First-principles data

1. Na2Fe2OSe2 (I4/mmm), spins parallel: BLYP atomic volume 18.7 Å^3/atom
2. Sr2LuInTe4 (P2/m), at 1 GPa: r²SCAN maximum first-shell In–neighbour separation r_max 3.268 Å, relative change in volume ΔV/V_0 -2.544 %
3. CaMn2N3 (Cmcm): PET-OMat-S (machine-learned potential) lowest zone-center optical phonon frequency (negative if imaginary) -117.2 cm⁻¹
4. LiH3O2 (C2/m), -0.75% biaxial strain in the (001) plane: r²SCAN+D4 conduction-band effective mass 0.56 mₑ